Relaxed structures from a DFT study of an ordered monolayer of the phosphonic acid C8H19O3P (R-PO(OH)2 → RPO3* + H2, R = octyl) on bare NiAl(110)

They can include metastable forms, forms that only their symmetry keeps from distorting, and reference structures, such as a clean host or a free molecule. Many lattices were held, and may come from another functional. Learned potentials proposed many of the starting structures, and made any amorphous part.

A slab (8 Al, 8 C, 17 H, 8 Ni, 3 O and 1 P atoms), relaxed in rev-vdW-DF2 with the first 8 atoms held:
45
Lattice="-2.8575 4.0411 0 -2.8575 -4.0411 0 0 0 36" pbc="T T F"
Ni -2.857 -2.02 1
Al -4.286 0 1
Al -1.429 0 1
Ni -2.857 2.021 1
Al -1.429 -2.021 3.021
Ni -2.857 0 3.021
Ni 0 0 3.021
Al -1.429 2.021 3.021
Al -4.291 0.014 4.986
Al -1.425 -0.032 4.982
Ni -2.891 -2.027 5.155
Ni -2.796 2.01 5.195
Ni -2.864 4.027 6.843
Ni -2.885 -0.037 6.854
Al -4.282 1.951 7.229
Al -4.285 -1.949 7.671
O -0.718 0.65 8.687
O -1.485 -1.731 9.085
O -4.745 -1.158 9.345
P -0.474 -0.644 9.528
H -2.675 0.717 10.94
C -0.724 -0.198 11.246
H -2.993 -3.314 11.385
H -2.746 -0.925 11.571
C -2.187 0.026 11.65
H -3.112 3.065 11.872
H -4.27 1.391 12.938
C -2.261 0.58 13.074
H -1.736 1.556 13.106
H -4.19 -0.229 13.637
C -3.677 0.753 13.622
H -1.69 -0.082 13.755
H -2.846 -1.886 14.937
C -3.69 1.359 15.025
H -3.182 2.343 14.998
C -2.232 -2.511 15.615
H -2.739 -3.495 15.655
H -3.081 0.729 15.701
H -4.26 -1.097 16.938
C -2.226 -1.887 17.011
H -1.717 -0.906 16.963
C -3.627 -1.715 17.597
H -1.273 1.352 17.715
H -4.47 1.529 17.687
H -3.599 -1.232 18.586

A slab (8 Al, 8 C, 17 H, 8 Ni, 3 O and 1 P atoms), relaxed in rev-vdW-DF2 with the first 8 atoms held:
45
Lattice="-2.8575 4.0411 0 -2.8575 -4.0411 0 0 0 36" pbc="T T F"
Ni -2.857 -2.02 1
Al -4.286 0 1
Al -1.429 0 1
Ni -2.857 2.021 1
Al -1.429 -2.021 3.021
Ni -2.857 0 3.021
Ni 0 0 3.021
Al -1.429 2.021 3.021
Al -4.295 -0.004 4.95
Al -1.401 -0.013 5.052
Ni -2.862 -2.031 5.158
Ni -2.847 2.01 5.16
Ni -2.965 -0.019 6.839
Ni -5.55 -0.013 6.938
Al -1.455 -1.984 7.247
Al -1.467 1.943 7.293
O -1.81 -1.271 8.904
O -5.298 -0.024 8.955
O -1.756 1.303 9.005
P -1.037 -0.015 9.442
H -3.155 -0.94 11.099
C -1.137 -0.146 11.23
H -3.421 2.984 11.479
H -3.08 0.722 11.678
H -0.6 0.709 11.677
C -2.578 -0.26 11.753
H -1.755 2.457 13.09
H -2.089 -1.751 13.233
C -2.609 -0.772 13.193
C -4.018 -0.937 13.764
H -2.022 -0.097 13.846
H -4.533 0.044 13.773
H -3.517 -2.519 15.147
H -3.18 1.717 15.093
C -4.022 -1.532 15.171
H -3.408 -0.9 15.841
C -2.562 2.342 15.768
H -3.066 3.327 15.808
H -2.046 0.736 17.117
H -4.589 0.934 17.097
C -2.553 1.719 17.165
C -3.953 1.549 17.755
H -1.937 2.343 17.839
H -1.596 -1.517 17.875
H -3.924 1.065 18.744

A slab (8 Al, 8 C, 17 H, 8 Ni, 3 O and 1 P atoms), relaxed in rev-vdW-DF2 with the first 8 atoms held:
45
Lattice="-2.8575 4.0411 0 -2.8575 -4.0411 0 0 0 36" pbc="T T F"
Ni -2.857 -2.02 1
Al -4.286 0 1
Al -1.429 0 1
Ni -2.857 2.021 1
Al -1.429 -2.021 3.021
Ni -2.857 0 3.021
Ni 0 0 3.021
Al -1.429 2.021 3.021
Al -1.431 0.017 4.949
Al -4.271 -0.045 5.021
Ni -2.808 -2.037 5.167
Ni -2.93 2.011 5.214
Ni -0.045 0.012 6.842
Ni -2.753 -0.024 6.858
Al -1.47 2.02 7.199
Al -4.3 1.907 7.645
O -2.078 -0.683 8.812
O -4.383 -1.671 9.039
O -4.072 0.896 9.22
P -3.475 -0.502 9.504
C -3.325 -0.59 11.292
H -5.351 0.19 11.372
H -2.786 -1.514 11.563
H -2.691 0.264 11.59
H -2.355 2.552 11.883
C -4.714 -0.505 11.952
C -4.667 -0.031 13.405
H -0.96 0.767 13.364
H -4.146 0.947 13.443
H -0.852 -0.864 14.035
H -4.055 -0.723 14.016
C -0.344 0.12 14.02
C -3.184 -3.332 15.43
H -2.677 -2.348 15.404
H -2.34 1.504 15.366
C -1.72 0.877 16.037
H -2.227 -0.108 16.078
H -5.424 0.071 16.092
H -4.054 -1.563 17.386
C -1.704 1.496 17.435
H -3.738 2.289 17.378
C -3.102 1.667 18.03
H -3.605 0.693 18.145
H -1.087 0.87 18.105
H -3.067 2.144 19.021

A slab (20 Al, 16 C, 34 H, 20 Ni, 6 O and 2 P atoms), relaxed in rev-vdW-DF2 with the first 20 atoms held:
98
Lattice="2.8575 8.0821 0 -5.7149 4.0411 0 0 0 36" pbc="T T F"
Ni -2.857 2.021 1
Ni 0 2.021 1
Al -4.286 4.041 1
Al -1.429 4.041 1
Al 1.429 4.041 1
Ni -2.857 6.062 1
Ni 0 6.062 1
Al -1.429 8.082 1
Al 1.429 8.082 1
Ni -2.858 10.103 1
Ni 0 0 3.021
Al -1.429 2.021 3.021
Ni -2.857 4.041 3.021
Ni 0 4.041 3.021
Al -4.286 6.062 3.021
Al -1.429 6.062 3.021
Al 1.429 6.062 3.021
Ni -2.857 8.082 3.021
Ni 0 8.082 3.021
Al -1.429 10.103 3.021
Al -4.271 4.037 5.04
Al -1.415 4.024 5.005
Al -4.285 8.082 5
Al -1.453 8.067 4.993
Al 1.407 8.084 4.987
Ni 0.014 1.997 5.106
Ni -2.857 10.116 5.081
Ni -0.022 10.08 5.107
Ni -2.844 6.043 5.166
Ni 0.025 6.053 5.165
Ni -0.059 8.089 6.833
Ni -2.921 11.917 6.844
Ni -2.8 3.894 6.925
Ni 0.023 4.004 6.914
Ni -2.89 8.209 6.907
Al -1.449 5.946 7.239
Al -4.208 6.157 7.227
Al -1.332 2.006 7.255
Al 1.36 5.974 7.556
Al -1.401 10.108 7.842
O -0.638 0.793 8.594
O -0.466 8.75 8.83
O -4.017 5.548 8.97
O -1.577 6.461 9.014
O 0.922 6.6 9.308
O -1.767 11.149 9.395
P -5.077 4.544 9.47
P -0.422 7.338 9.535
H -1.28 2.37 10.615
H -2.439 8.862 10.677
H 0.307 3.051 10.986
C 0.21 0.889 11.169
C -0.421 2.282 11.306
C -0.678 7.697 11.272
H 2.381 8.177 11.513
C -2.076 8.288 11.548
H 0.104 8.429 11.543
H -2.796 7.464 11.699
H -4.581 4.843 11.77
H -0.497 6.783 11.861
H -2.33 4.066 12.127
H 1.82 6.19 12.298
H -1.366 10.062 12.534
H -0.77 4.72 12.639
C -0.894 2.566 12.732
C -2.044 9.215 12.763
C -1.527 3.949 12.883
H -1.628 1.794 13.038
C -3.408 9.763 13.176
H -0.043 2.47 13.435
H 1.65 4.885 13.482
H -1.593 8.685 13.625
H -3.499 5.75 13.724
H -2.678 11.632 13.985
H 0.514 7.711 14.052
H -1.923 6.36 14.245
C -2.088 4.201 14.283
C -3.289 10.771 14.322
H -2.856 3.437 14.511
C -2.691 5.594 14.467
C 1.095 7.241 14.869
H -1.284 4.055 15.031
H 0.488 6.384 15.223
H -2.719 10.308 15.151
H 1.041 3.356 15.366
H -0.98 1.016 15.647
H -0.642 9.271 15.78
C -3.245 5.827 15.874
H -3.08 8.002 15.871
C 1.27 8.247 16.008
H -4.014 5.062 16.093
C -3.837 7.224 16.063
H -2.436 5.664 16.61
C -0.056 8.764 16.565
H 1.856 7.774 16.818
H -0.671 7.938 16.96
H -4.217 7.372 17.086
H 0.099 9.486 17.382

A slab (20 Al, 16 C, 34 H, 20 Ni, 6 O and 2 P atoms), relaxed in rev-vdW-DF2 with the first 20 atoms held:
98
Lattice="2.8575 8.0821 0 -5.7149 4.0411 0 0 0 36" pbc="T T F"
Ni -2.857 2.021 1
Ni 0 2.021 1
Al -4.286 4.041 1
Al -1.429 4.041 1
Al 1.429 4.041 1
Ni -2.857 6.062 1
Ni 0 6.062 1
Al -1.429 8.082 1
Al 1.429 8.082 1
Ni -2.858 10.103 1
Ni 0 0 3.021
Al -1.429 2.021 3.021
Ni -2.857 4.041 3.021
Ni 0 4.041 3.021
Al -4.286 6.062 3.021
Al -1.429 6.062 3.021
Al 1.429 6.062 3.021
Ni -2.857 8.082 3.021
Ni 0 8.082 3.021
Al -1.429 10.103 3.021
Al -1.469 4.04 5
Al -4.288 4.051 4.964
Ni -2.861 6.08 5.041
Al -4.266 8.092 5.009
Al -1.387 8.073 4.988
Ni 0.008 2.026 5.11
Al 1.396 8.087 5.061
Ni -2.837 10.1 5.123
Ni -0.014 6.046 5.193
Ni -0.049 10.1 5.201
Ni -0.044 4.058 6.798
Ni -5.627 4.112 6.876
Ni -2.949 4.097 6.891
Ni -2.726 8.048 6.853
Ni -0.087 7.994 6.995
Al -1.441 2.035 7.225
Al 1.51 6.133 7.247
Al -4.249 6.122 7.323
Al -1.474 10.219 7.432
Al -1.468 5.954 7.586
O 0.638 3.224 8.628
O -1.579 1.866 9.04
O 1.565 5.546 9.002
O -0.095 7.795 8.982
O -0.957 5.174 9.242
O -1.242 10.046 9.266
P 0.452 4.561 9.445
P 0.024 9.203 9.592
H -3.844 6.386 10.662
H 1.646 7.361 10.897
H -2.88 7.814 11.053
C 0.686 4.09 11.16
H -0.389 0.784 11.287
C -3.785 7.25 11.349
C 0.3 9.002 11.357
H -0.23 3.546 11.455
C 1.614 8.229 11.581
H -2.549 1.912 11.843
H 0.735 5.01 11.769
H -0.561 8.442 11.762
H -2.568 4.943 12.231
H -2.721 10.076 12.478
H -1.528 6.296 12.683
C -3.649 6.733 12.78
H -4.638 3.414 12.939
C -2.469 5.776 12.955
C 1.787 7.744 13.019
H -4.584 6.211 13.066
C -2.685 10.913 13.204
H 0.891 7.164 13.318
H -3.549 7.583 13.483
H 1.827 8.607 13.712
H -1.271 3.418 13.867
H -1.42 8.587 14.097
H -0.236 4.785 14.297
C -2.356 5.222 14.375
C -1.178 4.269 14.572
H -3.296 4.7 14.64
H -0.417 9.968 14.555
C -2.548 10.359 14.623
C -1.35 9.429 14.814
H -3.476 9.815 14.891
H -2.268 6.063 15.091
H -2.477 11.199 15.342
H 0.059 1.922 15.512
H -0.088 7.084 15.732
H 1.079 3.303 15.966
C -1.061 3.733 16
C 0.128 2.791 16.189
H 0.908 8.471 16.223
C -1.239 8.871 16.234
H -1.998 3.212 16.27
C -0.039 7.942 16.424
H -2.172 8.33 16.483
H -0.974 4.586 16.699
H -1.176 9.711 16.95
H 0.186 2.409 17.22
H 0.01 7.545 17.449

A slab (20 Al, 16 C, 34 H, 20 Ni, 6 O and 2 P atoms), relaxed in rev-vdW-DF2 with the first 20 atoms held:
98
Lattice="2.8575 8.0821 0 -5.7149 4.0411 0 0 0 36" pbc="T T F"
Ni -2.857 2.021 1
Ni 0 2.021 1
Al -4.286 4.041 1
Al -1.429 4.041 1
Al 1.429 4.041 1
Ni -2.857 6.062 1
Ni 0 6.062 1
Al -1.429 8.082 1
Al 1.429 8.082 1
Ni -2.858 10.103 1
Ni 0 0 3.021
Al -1.429 2.021 3.021
Ni -2.857 4.041 3.021
Ni 0 4.041 3.021
Al -4.286 6.062 3.021
Al -1.429 6.062 3.021
Al 1.429 6.062 3.021
Ni -2.857 8.082 3.021
Ni 0 8.082 3.021
Al -1.429 10.103 3.021
Al -4.286 4.036 4.989
Al -1.436 4.025 4.991
Al 1.398 4.046 4.977
Al -1.411 8.079 5.041
Al 1.426 8.055 5.029
Ni -2.858 6.069 5.093
Ni -2.855 10.07 5.088
Ni 0.029 10.081 5.14
Ni 0.033 1.998 5.165
Ni -0.039 6.05 5.159
Ni -0.034 4.043 6.845
Ni -2.949 7.889 6.829
Ni -2.866 4.122 6.89
Ni -2.834 12.08 6.914
Ni 0.033 7.92 6.982
Al -1.368 10.206 7.127
Al -1.434 1.924 7.231
Al 1.541 6.04 7.292
Al -4.321 5.946 7.49
Al -1.4 5.957 7.82
O -3.412 8.917 8.683
O -0.944 9.246 8.662
O -0.409 4.665 8.885
O -1.512 2.369 9.036
O -4.719 6.543 9.233
O -1.809 6.965 9.379
P -2.093 8.48 9.397
P -0.333 3.236 9.532
H -2.385 10.159 10.98
H 0.023 9.03 11.142
C -2.146 9.084 11.086
C -0.501 3.476 11.301
H -1.535 3.845 11.431
H -0.565 1.32 11.58
H 0.168 4.307 11.589
H -2.994 8.606 11.607
H -3.842 5.997 11.681
H -0.864 6.711 11.797
C -0.82 8.879 11.841
C -0.236 2.215 12.139
H 1.441 7.266 12.467
C -0.706 7.519 12.535
C -4.493 6.081 12.571
H -0.729 9.676 12.603
H -4.51 3.942 12.894
H -0.869 2.256 13.044
H -4.171 6.99 13.116
C 0.644 7.335 13.233
H -1.523 7.426 13.277
H -2.155 4.754 13.386
C -4.319 4.862 13.481
H 0.424 5.208 13.591
H 0.875 8.242 13.826
H -2.869 9.832 13.984
C -2.95 4.765 14.154
C 0.711 6.116 14.155
H -5.099 4.885 14.267
H -2.988 2.621 14.457
H -2.774 5.678 14.756
C -3.626 9.947 14.785
H -0.653 3.456 14.975
H -0.047 6.222 14.954
C -2.81 3.536 15.056
H -3.866 7.832 15.172
H 2.38 6.817 15.343
H -1.405 8.401 15.507
C -1.448 3.429 15.742
C -3.551 8.739 15.722
H -3.609 3.55 15.823
H -1.431 1.258 15.975
C -2.155 8.525 16.307
H -1.287 4.323 16.372
H 1.43 4.825 16.54
C -1.295 2.166 16.589
H -2.112 7.63 16.948
H -1.843 9.389 16.916
H -0.298 2.109 17.054
H -2.045 2.131 17.396

A slab (20 Al, 16 C, 34 H, 20 Ni, 6 O and 2 P atoms), relaxed in rev-vdW-DF2 with the first 20 atoms held:
98
Lattice="-8.5724 8.0821 0 -2.8575 -4.0411 0 0 0 36" pbc="T T F"
Ni -2.857 -2.02 1
Al -4.286 0 1
Al -1.429 0 1
Ni -8.572 2.021 1
Ni -5.715 2.021 1
Ni -2.858 2.021 1
Al -10.001 4.041 1
Al -7.144 4.041 1
Al -4.286 4.041 1
Ni -8.572 6.062 1
Al -4.286 -2.021 3.021
Al -1.429 -2.021 3.021
Ni -5.715 0 3.021
Ni -2.857 0 3.021
Ni 0 0 3.021
Al -7.144 2.021 3.021
Al -4.286 2.021 3.021
Ni -8.572 4.041 3.021
Ni -5.715 4.041 3.021
Al -7.144 6.062 3.021
Ni -2.769 -1.982 4.921
Al -1.418 0.068 5.016
Ni -8.599 1.974 5.007
Al -9.998 4.03 5.027
Al -7.177 4.01 4.992
Al -7.128 0.016 5.125
Ni -2.996 1.972 5.101
Ni -8.551 6.066 5.135
Al -4.351 -0.108 5.19
Ni -5.667 2.012 5.177
Ni -4.127 -2.089 6.87
Ni -2.698 0.008 6.94
Ni -8.62 4.021 6.921
Ni -5.912 4.022 6.936
Ni -8.583 7.995 6.943
Al -7.274 2.01 7.12
Al -1.53 -2.073 7.181
Al -4.057 2.195 7.339
Al -7.197 6.045 7.541
O -4.202 0.72 8.5
O -6.333 -0.702 8.656
Al -3.421 -2.817 9.067
O -1.615 -2.207 9.244
P -5.065 -0.227 9.39
O -7.658 6.159 9.359
O -4.228 -1.422 9.916
P -8.981 6.464 10.078
O -0.63 -0.1 10.319
H -6.248 1.548 10.347
C -5.609 0.763 10.796
H -3.71 1.797 10.922
H -8.938 4.513 11.329
H -6.264 0.134 11.425
C -4.465 1.387 11.613
C -8.928 5.576 11.636
H -6.813 6.029 11.759
H -3.483 -0.491 12.051
H -4.871 2.249 12.177
H -9.858 5.76 12.202
H -1.811 1.285 12.509
C -7.662 5.885 12.453
C -3.789 0.423 12.59
H -7.21 3.814 12.855
H -7.792 6.837 12.998
C -2.566 1.029 13.277
H -4.525 0.097 13.352
H -8.049 1.188 13.426
C -7.299 4.76 13.425
H -1.734 -0.887 13.828
H -2.844 1.983 13.768
H -2.775 -3.224 14.192
H -8.121 4.604 14.15
C -5.989 5.025 14.169
C -1.953 0.086 14.31
H -5.454 2.949 14.46
H -8.943 1.908 14.772
H -6.304 0.337 15.046
C -0.682 0.615 14.97
H -2.704 -0.136 15.094
C -5.551 3.87 15.069
H -3.748 -2.451 15.448
H -8.454 6.767 15.526
C -7.087 0.095 15.792
H -6.344 3.659 15.813
H -3.646 2.068 16.02
H -9.488 4.441 15.983
C -8.682 7.735 16.012
H -7.191 1 16.423
H -4.503 -0.527 16.667
C -3.758 2.966 16.656
C -10.29 4.228 16.71
H -0.89 -0.566 16.764
H -10.507 5.169 17.241
C -5.301 -0.789 17.383
H -4.544 2.718 17.394
H -9.895 3.51 17.445
H -4.959 -1.66 17.964
H -5.409 0.059 18.079
